Calculated properties

ZrBaF6 (space group Fm-3m, cubic), -1.5% equibiaxial strain in (110) | DFT (r2SCAN) | onset of strong absorption (10 per μm): 8.112 eV | reflectance at 589 nm: 2.627 % | refractive index at 589 nm: 1.387 | extinction coefficient at 589 nm: 0.000 | refractive index at 193 nm: 1.527 | extinction coefficient at 193 nm: 0.000
ZnSr2PAs (space group Cmc2_1, orthorhombic), under 4 GPa pressure | DFT (r2SCAN) | onset of strong absorption (10 per μm): 2.256 eV | reflectance at 589 nm: 32.46 % | refractive index at 589 nm: 3.608 | extinction coefficient at 589 nm: 0.366 | refractive index at 193 nm: 1.333 | extinction coefficient at 193 nm: 1.867
Ta2YLaO8 (space group P2, monoclinic) | HSEsol | onset of strong absorption (10 per μm): 5.985 eV | reflectance at 589 nm: 12.21 % | refractive index at 589 nm: 2.074 | extinction coefficient at 589 nm: 0.000 | refractive index at 193 nm: 2.966 | extinction coefficient at 193 nm: 0.513
Pb2TiCaO6 (space group F-43m, cubic) | DFT-PBEsol | onset of strong absorption (10 per μm): 3.164 eV | reflectance at 589 nm: 23.20 % | refractive index at 589 nm: 2.858 | extinction coefficient at 589 nm: 0.000 | refractive index at 193 nm: 2.010 | extinction coefficient at 193 nm: 1.575
M'-type TaLuO4, +1.5% equibiaxial strain in (010) | DFT (r2SCAN) | onset of strong absorption (10 per μm): 5.020 eV | reflectance at 589 nm: 14.10 % | refractive index at 589 nm: 2.203 | extinction coefficient at 589 nm: 0.000 | refractive index at 193 nm: 2.459 | extinction coefficient at 193 nm: 0.950
perovskite TiCdO3 (space group Pnma, orthorhombic), -0.8% axial strain in the [001] direction | M08-SO | onset of strong absorption (10 per μm): 7.366 eV | reflectance at 589 nm: 11.76 % | refractive index at 589 nm: 2.044 | extinction coefficient at 589 nm: 0.000 | refractive index at 193 nm: 2.501 | extinction coefficient at 193 nm: 0.000
SnCdSSe (space group P6_3mc, hexagonal) | hybrid DFT (HSE06) | onset of strong absorption (10 per μm): 1.966 eV | reflectance at 589 nm: 28.58 % | refractive index at 589 nm: 3.167 | extinction coefficient at 589 nm: 0.612 | refractive index at 193 nm: 1.905 | extinction coefficient at 193 nm: 1.655
LiRbGeF6 (space group P312, trigonal), +3% equibiaxial strain in (11-20) | mBEEF | onset of strong absorption (10 per μm): 7.873 eV | reflectance at 589 nm: 2.302 % | refractive index at 589 nm: 1.358 | extinction coefficient at 589 nm: 0.000 | refractive index at 193 nm: 1.453 | extinction coefficient at 193 nm: 0.000
SiGe (space group P-4m2, tetragonal), +1.5% equibiaxial strain in (100) | AM05 | onset of strong absorption (10 per μm): 1.744 eV | reflectance at 589 nm: 47.68 % | refractive index at 589 nm: 5.075 | extinction coefficient at 589 nm: 1.377 | refractive index at 193 nm: 0.700 | extinction coefficient at 193 nm: 2.545
Cu2MgGeSe4 (space group I-4, tetragonal) | hybrid DFT (HSE06) | onset of strong absorption (10 per μm): 2.263 eV | reflectance at 589 nm: 26.16 % | refractive index at 589 nm: 3.072 | extinction coefficient at 589 nm: 0.241 | refractive index at 193 nm: 2.533 | extinction coefficient at 193 nm: 1.410
HgGeS (space group P3m1, trigonal) | DFT (LDA) | onset of strong absorption (10 per μm): 1.429 eV | reflectance at 589 nm: 40.84 % | refractive index at 589 nm: 3.644 | extinction coefficient at 589 nm: 1.752 | refractive index at 193 nm: 1.264 | extinction coefficient at 193 nm: 2.131
tetragonal TiBaO3 (space group P4mm, tetragonal), [100]–[001] shear strain: +1.8% | DFT (r2SCAN) | onset of strong absorption (10 per μm): 3.271 eV | reflectance at 589 nm: 18.51 % | refractive index at 589 nm: 2.510 | extinction coefficient at 589 nm: 0.000 | refractive index at 193 nm: 1.896 | extinction coefficient at 193 nm: 0.782 [observed: unstrained TiBaO3 (perovskite, P4mm): refractive index 2.4]
BaLaFeTiO6 (space group I-4) | hybrid DFT (HSE06) (remark: not the ground state) | onset of strong absorption (10 per μm): 4.131 eV | reflectance at 589 nm: 15.25 % | refractive index at 589 nm: 2.281 | extinction coefficient at 589 nm: 0.000 | refractive index at 193 nm: 2.622 | extinction coefficient at 193 nm: 1.030
Al2Zn3S5Se (space group R3, rhombohedral), +2% equibiaxial strain in (0001) | DFT-PBEsol | onset of strong absorption (10 per μm): 3.401 eV | reflectance at 589 nm: 21.34 % | refractive index at 589 nm: 2.717 | extinction coefficient at 589 nm: 0.003 | refractive index at 193 nm: 2.441 | extinction coefficient at 193 nm: 1.993
Mg2Ba2SiGe (space group Pmc2_1, orthorhombic) | AK13 | onset of strong absorption (10 per μm): 1.525 eV | reflectance at 589 nm: 47.14 % | refractive index at 589 nm: 4.474 | extinction coefficient at 589 nm: 1.973 | refractive index at 193 nm: 0.719 | extinction coefficient at 193 nm: 1.708
MgTe (space group P4_2/mnm, tetragonal) | RS-DDH | onset of strong absorption (10 per μm): 4.352 eV | reflectance at 589 nm: 15.26 % | refractive index at 589 nm: 2.282 | extinction coefficient at 589 nm: 0.000 | refractive index at 193 nm: 2.245 | extinction coefficient at 193 nm: 2.146